With r²SCAN, we obtain for strontium yttrium fluoride (SrYF5) [C2/c] an electronic part of the relative permittivity (ε_el) of 2.37, an ionic part of the relative permittivity of 13.7, a RI of 1.54, a linear birefringence of 0.023, a below-gap reflectance of 0.045 and an electronic polarizability of 7.13 Å³ per formula unit.
Calculations on cubic perovskite neodymium aluminum oxide with r²SCAN yield a Fröhlich coupling constant α for electrons of 1.97, an electron polaron binding energy of 131 meV, a polaron mass for electrons of 0.61 m₀, a valence-band Fröhlich constant of 3.16, a polaronic binding energy of a hole of 214 meV and a hole polaron effective mass of 2.9 m₀.
Calculations on vacancy-ordered double perovskite cesium chlorostannate with r2SCAN+rVV10 yield an rms vibrational amplitude of cesium along a single axis at T = 0 K of 0.050 Å, an rms vibrational amplitude of tin along a single axis at T = 0 K of 0.042 Å and an rms vibrational amplitude of chlorine along a single axis at T = 0 K of 0.063 Å.
Calculations on Pb3Zn3TeO14P2 [P321] with r²SCAN (remark: signs depend on the cell's orientation) yield a frequency-doubling coefficient d11 of -3.92 pm/V.